At the HSE06 level, the H(i)–C(Si) center in alpha-quartz silicon(IV) oxide (charge 0, spin 1/2, about C1 symmetry, nucleus: C with 3 O at 1.33 to 1.38 Å, part of the defect and with the most spin) (remark: this charge is never the stable one) shows a principal ¹³C hyperfine value (smallest in size) of 407 MHz, a principal ¹³C hyperfine value (middle in size) of 407 MHz, a principal ¹³C hyperfine value (largest in size) of 620 MHz and a core-polarization part of the isotropic ¹³C hyperfine coupling of -72.0 MHz.

At the HSE06 level, W on Si's site in 4H-SiC [P63mc] (4H polytype, charge +1, spin 1/2, on the quasi-cubic site of Si, about Cs symmetry, nucleus: C with 3 Si at 1.89 to 1.91 Å and 1 W at 2.01 Å, 2.01 Å from the atom with the most spin) shows a principal ¹³C hyperfine value (smallest in size) of -12.7 MHz, a principal ¹³C hyperfine value (middle in size) of -16.8 MHz, a principal ¹³C hyperfine value (largest in size) of -19.5 MHz and a core-polarization part of the isotropic ¹³C hyperfine coupling of 0.96 MHz.

At the HSE06 level, C on O's site next to a vacancy of O in α-Al2O3 [R-3c] (charge +1, spin 1/2, about C1 symmetry, nucleus: C with 4 Al at 1.87 to 2.08 Å, part of the defect and with the most spin) shows a principal ¹³C hyperfine value (smallest in size) of -23.1 MHz, a principal ¹³C hyperfine value (middle in size) of -27.6 MHz, a principal ¹³C hyperfine value (largest in size) of 171 MHz and a core-polarization part of the isotropic ¹³C hyperfine coupling of -75.7 MHz.

According to HSE06, the F(O)–C(O) center in baddeleyite-type hafnium(IV) oxide (charge +2, spin 1/2, on the O site with 3 Hf at a mean 2.08 Å and the O site with 3 Hf at a mean 2.08 Å, about C1 symmetry, nucleus: C with 1 O at 1.45 Å and 2 Hf at 2.18 to 2.20 Å, part of the defect and with the most spin) has a principal ¹³C hyperfine value (smallest in size) of 28.5 MHz, a principal ¹³C hyperfine value (middle in size) of 35.8 MHz, a principal ¹³C hyperfine value (largest in size) of 224 MHz and a core-polarization part of the isotropic ¹³C hyperfine coupling of -72.5 MHz.

At the HSE06 level, the H(i)–V(C) center in cubic carbon [Fd-3m] (charge -1, spin 1, about C3v symmetry, nucleus: C with 4 C at 1.53 to 1.54 Å, 2.43 Å from the atom with the most spin, mean of 3 alike) shows a principal ¹³C hyperfine value (smallest in size) of 11.2 MHz, a principal ¹³C hyperfine value (middle in size) of 11.4 MHz, a principal ¹³C hyperfine value (largest in size) of 16.8 MHz and a core-polarization part of the isotropic ¹³C hyperfine coupling of -1.66 MHz.

At the HSE06 level, C(i) in beta-trisilicon tetranitride [P6_3/m] (charge 0, spin 1, about Cs symmetry, nucleus: C with 1 N at 1.40 Å and 3 Si at 1.86 Å, part of the defect, 1.4 Å from the atom with the most spin) shows a principal ¹³C hyperfine value (smallest in size) of -19.3 MHz, a principal ¹³C hyperfine value (middle in size) of -19.6 MHz, a principal ¹³C hyperfine value (largest in size) of -21.0 MHz and a core-polarization part of the isotropic ¹³C hyperfine coupling of -2.97 MHz.

According to HSE06, Sb on Si's site next to interstitial C in diamond cubic Si [Fd-3m] (charge +2, spin 1/2, about Cs symmetry, nucleus: C with 3 Si at 1.77 to 1.85 Å, part of the defect and with the most spin) has a principal ¹³C hyperfine value (smallest in size) of 6.66 MHz, a principal ¹³C hyperfine value (middle in size) of 6.98 MHz, a principal ¹³C hyperfine value (largest in size) of 153 MHz and a core-polarization part of the isotropic ¹³C hyperfine coupling of -58.1 MHz.

At the HSE06 level, C(O) in m-zirconium(IV) oxide (charge +3, spin 1/2, on the O site with 3 Zr at a mean 2.09 Å, about C1 symmetry, nucleus: C with 2 O at 1.38 to 1.39 Å and 3 Zr at 2.33 to 2.64 Å, part of the defect and with the most spin) shows a principal ¹³C hyperfine value (smallest in size) of 31.7 MHz, a principal ¹³C hyperfine value (middle in size) of 33.8 MHz, a principal ¹³C hyperfine value (largest in size) of 201 MHz and a core-polarization part of the isotropic ¹³C hyperfine coupling of -61.8 MHz.